First-principles data

With PBE+D3(BJ), we obtain for an isolated sheet of RuFeCTe (Pmn21, No. 31) (number of layers: 2) a work function of 4.15 eV.
With DFT-r2SCAN, we obtain for a sheet of WTe2 (remark: doubtful) a work function of 4.50 eV.
Calculations on the (110) surface of CsCl-type RuSi (Pm-3m) (8.3 Å film) with DFT-PBE yield a work function of 4.89 eV.
Calculations on the (0001) surface of Fe4Co (R-3m) (12.3 Å film) with DFT-PBE yield a work function of 3.90 eV.
With DFT-PBE, we obtain for the GeAlAsSe (110) surface (P4/mmm, No. 123) (5.5 Å thick) a work function of 4.46 eV.
Calculations on the CoCuAl2 (110) surface (P4/mmm, No. 123) (6.1 Å thick) with DFT-PBE yield a work function of 4.73 eV.
With DFT-r2SCAN, we obtain for the MgPdO2 (10-10) surface (R-3m, No. 166) (4.4 Å thick) a work function of 5.00 eV.
Calculations on the WSiC2 (010) surface (Pmn21, No. 31) (6.6 Å thick) with DFT-r2SCAN yield a work function of 4.71 eV.
With DFT-PBEsol, we obtain for the Co2Ni2Cu (10-11) surface (R-3m, No. 166) (8.5 Å thick) a work function of 4.72 eV.
Calculations on the CdSnS2 (110) surface (P4/mmm, No. 123) (8.4 Å thick) with DFT-PBEsol yield a work function of 4.01 eV.
Calculations on the YAl2Si2 (11-20) surface (P-3m1, No. 164) (4.2 Å thick) with DFT-PBEsol yield a work function of 3.98 eV.
Calculations on the BiRuO3 (11-20) surface (R3c, No. 161) (8.7 Å thick) with DFT-r2SCAN yield a work function of 4.70 eV.
Calculations on the WMoN (11-20) surface (R3m, No. 160) (4.3 Å thick) with DFT-PBEsol yield a work function of 4.23 eV.
With LAK, we obtain for a Sb-on-Te substitution in a sheet of ordered GaTe0.5Se0.5 (doped with 25% antimony, biaxially strained in-plane by +0.5%) (remark: doubtful) a work function of 5.83 eV.
Calculations on the manganese monogermanide (001) surface (P213, No. 198) (9.5 Å thick) with DFT-PBE yield a work function of 4.33 eV.
With DFT-PBEsol, we obtain for the ordered TiGa0.5Al0.5 (110) surface (Pmmm, No. 47) (4.6 Å thick) a work function of 4.45 eV.
With DFT-r2SCAN, we obtain for the CaSiGe (11-20) surface (R3m, No. 160) (11.7 Å thick) a work function of 3.09 eV.
With PBE+D3(BJ), we obtain for an isolated sheet of NbSSe (P3m1, No. 156) (number of layers: 4) (remark: doubtful) a work function of 4.90 eV.
With DFT (LDA), we obtain for the NbWO4 (100) surface (Cmmm, No. 65) (10.5 Å thick) a work function of 4.83 eV.
Calculations on the ScAuGe (11-20) surface (P63mc, No. 186) (6.5 Å thick) with WC yield a work function of 4.26 eV.
Calculations on a (001) film of CrB (about 9 Å thick, with W for the outermost Cr) with DFT-PBEsol yield a work function of 4.48 eV.
Calculations on the (100) surface of TiCoSi (Pnma) (6.1 Å film) with DFT-PBE yield a work function of 4.62 eV.
With DFT-PBEsol, we obtain for the Ni2Cu3 (001) surface (C2/m, No. 12) (10.6 Å thick) a work function of 4.82 eV.
Calculations on the (001) surface of PdAu4 (C2/m) (18.0 Å film) with DFT-PBEsol yield a work function of 5.17 eV.